Calculated properties

Q: What does r2SCAN+rVV10 give for a V2AlC(0001)/Bi4Se3(0001) stack?
A: The ideal work of separation is 3.01 J/m², the d_min (film–substrate) is 2.41 Å and the work function of the film minus that of the substrate is -0.06 eV.

Task: estimate the r2SCAN+rVV10 result for P4/mmm CoPt(100) on Im-3m Ta(110).
Answer: ideal work of separation 5.63 J/m², d_min (film–substrate) 2.60 Å and work function of the film minus that of the substrate -0.23 eV

Q: What does r2SCAN+rVV10 give for a Ti2GaN(0001)/hexagonal CdS(10-10) stack (remark: this method failed a lab check: work of separation)?
A: The ideal work of separation is 2.63 J/m².

Task: estimate the r2SCAN+rVV10 result for a W5Si3(101)/BaSiO3(001) stack (remark: this method failed a lab check: work of separation).
Answer: ideal work of separation 1.48 J/m²

Task: estimate the r2SCAN+rVV10 result for a Ba2ZnSb2(110)/KYS2(0001) stack.
Answer: ideal work of separation 0.70 J/m², d_min (film–substrate) 3.18 Å and potential step due to the interface dipole 2.34 eV

Task: estimate the r2SCAN+rVV10 result for a SnS2(0001)/Ba3P14(10-1) stack.
Answer: ideal work of separation 0.25 J/m², d_min (film–substrate) 2.11 Å and potential step due to the interface dipole 1.13 eV

Q: What does r2SCAN+rVV10 give for an AlGaN2(010) [wurtzite (10-10)]/SrZn2P2(10-11) stack?
A: The ideal work of separation is 1.06 J/m², the d_min (film–substrate) is 1.98 Å and the potential step due to the interface dipole is 0.88 eV.

Q: What does r2SCAN+rVV10 give for a PdSb2(100)/MgO(100) stack (remark: this method failed a lab check: work of separation)?
A: The ideal work of separation is 0.40 J/m².